Calculated properties

At the HSE06 level, Ti₂W (No. 139) shows a lowest zone-center optical phonon frequency (negative if imaginary) of 161.5 cm-1.

At the PBEsol level, Na₂AlI₃ (No. 71) shows a lowest zone-center optical phonon frequency (negative if imaginary) of 25.05 cm-1, a ⟨ε∞⟩ of 5.706 and an isotropically averaged refractive index n(λ → ∞) of 2.389.